With r2SCAN meta-GGA, we obtain for Mn at the Σ9 symmetric tilt grain boundary with [1-10] tilt axis and (221) habit plane in fcc Cu (substituting for Cu 2.2 Å from the boundary plane, one solute atom per 0.77 nm²) (remark: this method missed its lab check) an energy of the segregated solute minus that of the solute on a substitutional site in bulk Cu of 0.01 eV.